Simulation summary

interstitial O in amorphous In-Ga-Zn oxide (In:Ga:Zn = 5:1:6), mean over sites, Fermi level at the conduction band minimum, against ½O2
functional: HISS
remark: a learned potential made the glass; not checked against measurements, and a related check on crystals missed
formation energy in charge state 0: 0.70 eV
formation energy in charge state -2: -1.52 eV

H adatom on the Rh(111) surface with an initial CH<sub>3</sub>C areal density of 4.0 nm⁻², 1.01 nm² cell
functional: r2SCAN+rVV10//rev-vdW-DF2
remark: the same calculation in rev-vdW-DF2 missed its lab check on clean surfaces; the slab's lower magnetic state isn't used
formation energy relative to H<sub>2</sub>(g): -0.65 eV
ΔΔE_ads vs. clean surface (positive = weaker binding): -0.01 eV

ring-closed C(C(CH)(CH<sub>3</sub>))CHCHC(CH<sub>3</sub>)CHCH adsorbed on ruthenium (10-11)
functional: optB88-vdW//rev-vdW-DF2
remark: the same calculation in rev-vdW-DF2 missed its lab check
E<sub>form</sub> using CH<sub>4</sub> gas and H<sub>2</sub> gas as references: 6.37 eV

substitutional F at the O site in amorphous InGaZnO<sub>4</sub>, at an O site originally bonded to Ga at 1.89 Å, Ga at 1.89 Å, In at 2.20 Å, Fermi level at the conduction band minimum, against ½F2 and ½O2
functional: DD-PBE0
remark: a learned potential made the glass; not checked against measurements; one site in one model
formation energy in charge state +1: -0.43 eV
formation energy in charge state -1: 0.13 eV

Ta(CH<sub>3</sub>)I<sub>4</sub>(ads) on Al<sub>3</sub>Ta(110) with Al termination
functional: RPBE//rev-vdW-DF2
remark: the same calculation in rev-vdW-DF2 missed its lab check
formation energy referenced to solid Ta and gas-phase CH<sub>4</sub>, HI and H<sub>2</sub>: -2.51 eV

interstitial F in amorphous In-Ga-Zn oxide (In:Ga:Zn = 3:1:1), at a site where it rests at charge -1 as a fluoride ion, with F bonded to Ga at 1.95 Å, Zn at 2.12 Å, In at 2.25 Å, Fermi level at the conduction band minimum, against ½F2
functional: HISS
remark: a learned potential made the glass; not checked against measurements; one site in one model; includes a lasting rearrangement of the glass
formation energy in charge state -1: -3.53 eV

CH<sub>2</sub>C on the Si/Ti-terminated C54 TiSi<sub>2</sub>(131) surface (a < b < c setting)
functional: rev-vdW-DF2
remark: this method missed its lab check
E<sub>form</sub> using CH<sub>4</sub> gas and H<sub>2</sub> gas as references: 1.70 eV

Si2 adsorbed on Ru/Si-terminated CsCl-type RuSi(110)
functional: r2SCAN+rVV10//rev-vdW-DF2
remark: the same calculation in rev-vdW-DF2 missed its lab check
E<sub>form</sub> using SiH<sub>4</sub> gas and H<sub>2</sub> gas as references: -0.30 eV